{"compound": "Hf2Tc3Ir", "space_group": "P6_3/mmc, #194", "method": "r2SCAN, from the optical spectrum", "plasma frequency of the conduction electrons [eV]": 4.17}
{"compound": "Rh3BeZnSi", "space_group": "P3m1, #156", "method": "r²SCAN", "atomic volume [Å³ per atom]": 12.1}